triniobium aluminide in Pm-3n, #223, free-standing (111) slab, 1.09 nm thick,, 15 atomic layers, Al-terminated on both sides, T = 300 K, transport along [1-21]
functional: DFT (r2SCAN)
remark: not checked against measurements
Sharvin conductance per unit width with E_F shifted by -0.2 eV: 3.90 G₀/nm
Sharvin conductance per unit width with E_F shifted by -0.1 eV: 3.43 G₀/nm
Sharvin conductance per unit width with E_F shifted by +0.1 eV: 3.05 G₀/nm
Sharvin conductance per unit width with E_F shifted by +0.2 eV: 2.80 G₀/nm

bare Pt(111) slab, N atom (in C6H18N3Si; bonded to 2 C and Si) of reacted SiH(NMe2)3 (split into C6H18N3Si (on Pt) and H (on Pt)), coverage = 0.94/nm2
functional: PBEsol ΔSCF on r²SCAN+rVV10 geometries
remark: its lab check passed, but had no case like this; other products may be lower; the hole is probably overscreened in this small cell
N 1s core-level binding energy relative to E_F (calibrated against one experimental peak): 398.52 eV

non-crystalline InGaZnO4 with 6.9 surface OH per nm², reaction O-H* + Si2Cl6 → O-Si(SiCl3)Cl2* + HCl (first ligand exchange; SiCl3 = trichlorosilyl), 1.16 nm² supercell
functional: transition-state theory on r²SCAN+rVV10
remark: this method missed its lab check on barriers; a barrierless path may exist; a higher saddle may lie on the way; a lower path may exist; a more strongly bound state lies off this path; one patch of a glass that a learned potential made
log10 k (s⁻¹) for barrier crossing from the adsorbed state, 100 °C: 2.1
log10 k (s⁻¹) for barrier crossing from the adsorbed state, 200 °C: 4.4
log10 k (s⁻¹) for barrier crossing from the adsorbed state, 300 °C: 5.9
log10 k (s⁻¹) for barrier crossing from the adsorbed state, 400 °C: 7.0

reaction Ni(CH2CHCH2)Cp(g) + 2 Al(CH3)3(g) → NiAl(s) + 1/8 Al(CH3)2Cp(g) + 7/8 Al(CH2CHCH2)(CH3)2(g) + CpH(g) + 15/8 C2H4(g) + 7/4 H2(g)
functional: ωB97M(2) with measured sublimation enthalpies and rev-vdW-DF2's formation energy of the solid
remark: the same calculation in ωB97M-V missed its lab check
ΔH_rxn(298 K): 1.63 eV

scandium trialuminide in Pm-3m, #221, hafnium atoms randomly occupying scandium lattice sites, defect-to-lattice-site ratio 2.9:100, corresponding to 12% of the scandium positions
functional: LDA on PBEsol geometries
g(E_F), electronic density of states per atom at the Fermi level: 0.33 states/(eV atom)

substrate-free Hf0.5Zr0.5O2 film with a thickness of 6 cation layers, cut parallel to the (100) plane of the polar Pca21 crystal, P along the c axis, layer-ordered Hf/Zr with one cation species per plane, (1×2) in-plane cell, bare surfaces, 2 Sc on Hf sites and 1 O vacancy per 51 Å², dopants at the film centre
functional: LDA on r²SCAN+rVV10 geometries
remark: not checked against measurements; the doped film is only metastable; includes a rearrangement of a face; its sign can depend on which middle layer the dopants took
change with doping in E_vac(high) − E_vac(low), with high and low denoting the faces as ranked before doping: -0.21 eV

a-In-Zn-O (cation ratio In:Zn = 2:1), Zn atom (neighbours O at 2.05, 2.10, 2.10 and 2.23 Å; H at 1.70 Å; nearest metal Zn at 2.80 Å; 1.7 Å from the defect) at an O vacancy holding one H (charge -1; as H on metal; the missing O was bonded to 2 In and 1 Zn; nearest metals In at 1.4 Å, In at 2.0 Å, Zn at 3.1 Å, Zn at 3.2 Å and In at 3.7 Å)
functional: DFT (r2SCAN)
remark: such values missed their lab check; a learned potential made the glass; metals trap two of the electrons, and in HSE06 such forms are almost never as stable as charge +1; includes a lasting rearrangement of the glass; the sign means little, as η is near 1
⁶⁷Zn quadrupole coupling C_Q (eQV_zz/h): 9.3 MHz
electric field gradient asymmetry parameter: 0.99

2H-tungsten diselenide, O replacing Se next to Nb replacing W, 2H polytype, at the measured lattice, charge -1, Cs symmetry, local vibrational mode: the 2nd highest of 5
functional: DFT (r2SCAN)
fractional contribution of the defect's oxygen atom to the kinetic energy of the mode: 0.95
inclination to the c axis of the motion of the oxygen atom in the defect: 90 degrees

ruthenium metal in P6_3/mmc, #194, interstitial-interstitial C–N complex, supercell: 96 sites, separation: 2.57 Å, shared host neighbors: 3, Ru neighbors: 6 for C, 6 for N
functional: DFT (r2SCAN)
change in relaxation volume upon pair formation: 0.1 Å3
largest shift in position of any host atom: 0.19 Å
Bader charge on C: -0.81 e
shortest carbon-ruthenium distance: 1.97 Å
Bader charge on N: -1.05 e
shortest nitrogen-ruthenium distance: 1.92 Å

oxygen interstitial (O_i) in the vicinity of the bixbyite In2O3(001)–amorphous Al2O3 interface, 2.7 Å into the amorphous Al2O3 from interface 2, bonded to 1 Al + 1 In + 1 O at charge +2, bonded to 3 Al at charge -2
functional: TASK
remark: one site in one model; the defect moves or rebonds away from this site; not converged with the cell's size; its depth differs with its charge; the same calculation in HSE06 missed its lab check
0/-2 thermodynamic transition level with respect to the VBM of bixbyite In2O3: 1.85 eV

Al2O3/In0.5Ga0.5As(110) interface with a nearby arsenic vacancy, 7.1 Å into the In0.5Ga0.5As from interface 1, the upper (110) face of In0.5Ga0.5As against Al2O3, site bonded to 2 Ga + 2 In
functional: TASK
remark: one site in one model; the same calculation in HSE06 missed its lab check
U_eff (q = 0): -0.31 eV

a-In-Zn-O (cation ratio In:Zn = 1:2), In atom (neighbours O at 2.11, 2.11, 2.18, 2.18, 2.19 and 2.27 Å; nearest metal Zn at 3.10 Å), defect-free, melt-quenched sample 3
functional: DFT (r2SCAN)
remark: not checked against measurements; a learned potential made the glass
In 1s BE shift (initial state only) vs. mean In BE of the defect-free film: -0.56 eV

glassy MgSiO3, reaction Mg-O + NH3 → Mg-NH2 + H-O of one molecule with one Mg-O bond, at one 1.91 Å bond picked for a low transition state, with the attacked Mg bonded to 5 O, and the leaving O to 1 Si and 2 Mg at angles of 88° and 170° to the bond, with the molecule beside it, before it reacts
functional: r²SCAN+rVV10
remark: a learned potential made the glass; other bonds change too
separation between the Mg under attack and the departing O: 1.92 Å
distance of the molecule's nitrogen atom from the attacked magnesium atom: 3.41 Å
distance of the transferred hydrogen atom from the molecule's nitrogen atom: 1.02 Å
leaving O–transferred H separation: 2.16 Å

amorphous mixed oxide of indium, gallium and zinc in the atomic proportions 3:1:1, In atom (bonded to 4 O; to 5 O without the defect; 2.37 Å from the defect) at an O vacancy (charge +2; the missing O was bonded to 2 In and 2 Zn; nearest metals Zn at 2.1 Å, In at 2.2 Å, In at 2.4 Å, Zn at 3.1 Å and In at 3.8 Å)
functional: LAK on r²SCAN geometries
remark: such values missed their lab check, which had only other elements; a learned potential made the glass
¹¹⁵In quadrupolar coupling constant C_Q: -311 MHz

decomposition of adsorbed CH2CCHC to adsorbed CH2C and adsorbed CHC on Ir(111) with 3.9 preadsorbed C atoms per nm², supercell area of 1.03 nm²
functional: RPBE//rev-vdW-DF2
remark: the layer rearranges into a higher form than its reference, and a lower one may exist; the search may have missed a lower arrangement of the layer
forward barrier E_a,fwd, referenced to the adsorbed reactant: 1.65 eV
reverse activation barrier from the separately adsorbed products: 1.08 eV
ΔE_TS relative to the clean surface (gas-phase reference for both): 1.09 eV

amorphous HfO2 (6.7 OH per nm²) after substitution of Br for OH at 6.7 per nm², recoil ejection of HfBr3 from the surface, HfBr3 incl. shared ligands, outward surface-normal kick, 2 Hf-O, 1 Br-Hf surface bonds, Hf 2.07 Å below the top atom, 1.19 nm² cell, 0 K
functional: r²SCAN molecular dynamics
remark: not checked against measurements; it probably comes clear as an ion, and the cost of making it neutral is counted; may be off, as the trajectory didn't conserve energy well; a learned potential made the glass; the threshold for a recoil of one of its atoms alone could be quite different
recoil ejection threshold for Hf leaving as HfBr3O: 10.4 eV

a Si dangling bond (backed by three O) near the interface of SiO2 on Si(001) (model 2), 2.6 Å into the amorphous SiO2 from interface 1, total charge 0, reaction: Si• + H2S → Si-SH + H
functional: hybrid DFT (HSE06)
remark: one path at one site in one model; the bonds that change differ from those named; the released atom ends up bonded, not free; an end point may not be fully relaxed; not checked against measurements
FS energy referenced to the separated reactants, neutral dangling bond and gas-phase H2S: -0.06 eV

aqueous conversion of [Ni(H2O2)(O2)(H2O)4]⁺ (octahedral, quartet, ligand bound by 1 O and 1 OH, protonated at O and coordinated O) to [Ni(H2O2)(O2)(H2O)3]⁺ (octahedral, doublet, ligand bound by 2 O and 1 OH, protonated at O and coordinated O), balanced by liquid water; ligand, in any protonation state: peroxide
functional: ωB97M-V/SMD//B3LYP-D4 with no outer waters
remark: not checked against measurements; a ligand is largely a radical, so the oxidation state is only formal
standard-state Gibbs free energy change (25 °C): 61.2 kJ/mol

CFCCHC(CF2)O adsorbed on Al/Cu-terminated θ-CuAl2(101)
functional: rev-vdW-DF2
remark: this method missed its lab check; the surface itself rearranges
ΔE_f [H2O(g)/CH4(g)/HF(g)/H2(g) reference]: 8.39 eV

a-In-Ga-O (cation ratio In:Ga = 1:1), O atom (bonded to 1 In and 2 Ga; 2.78 Å from the defect) at interstitial H (charge -1; as H on metal; nearest metals Ga at 1.6 Å, In at 2.0 Å, Ga at 2.7 Å, In at 2.7 Å and Ga at 3.3 Å)
functional: HSE06 on r²SCAN geometries
remark: such values missed their lab check; a learned potential made the glass; usually not the lowest form at this charge
¹⁷O quadrupolar coupling constant C_Q: 5.33 MHz

clean In0.5Ga0.5As(110) with adsorbed SF6, adsorbed as the whole molecule, 0.69 per square nanometre
functional: r²SCAN+rVV10
remark: this method missed its lab check; the alloy is an ordered stand-in; at best metastable, as a reacted form is lower in r2SCAN+rVV10
adsorption energy, defined as E(adsorbate/surface) − E(surface) − E(free adsorbate): -0.30 eV

Al3Pt2 in P-3m1, #164, free-standing [0001] nanowire (d = 0.97 nm), 24 atoms/cell, cell formula Al14Pt10, 300 K, I ∥ wire axis
functional: PBEsol on rescaled r²SCAN geometries
remark: not checked against measurements
G_ball: 4.79 G₀
Sharvin conductance per unit cross section G_Sh/A: 0.506 ×10¹⁵ S/m²
(G_bal/A)/(G_bal/A)_bulk: 1.53
conductivity relative to bulk at the same constant relaxation time: 1.03

second transition state in the aqueous cleavage of the Si-O bond of Si(OH)3-OC(O)CH3 (a cluster model of deposited SiO2) by F⁻, 3 further explicit waters, etchant at 1 mol/L, associative path; at this point: Si-O breaks
functional: B3LYP-D4/C-PCM
silicon–oxygen separation along the bond to the leaving group: 2.253 Å
imaginary frequency magnitude: 141 cm-1

amorphous mixed oxide of indium, gallium and zinc in the atomic proportions 3:1:2, O atom (neighbours Zn at 1.95 Å (which has 4 O), In at 2.13 Å (5 O), In at 2.16 Å (5 O), In at 2.17 Å (6 O); 2.59 Å from the defect) at an O vacancy (charge 0; the missing O was bonded to 4 In; nearest metals In at 2.0 Å, In at 2.1 Å, In at 2.2 Å, In at 2.6 Å and Ga at 3.5 Å)
functional: r²SCAN ΔSCF
remark: not checked against measurements; a learned potential made the glass; includes a lasting rearrangement of the glass
O 1s XPS binding energy shift vs. the mean over O atoms in the defect-free film: 0.07 eV